Formula & Symmetry & Theory & Mean atomic volume [Å3/atom] \\
\hline
TiV2Cu & F-43m & SevenNet-0 (machine-learned potential) & 14 \\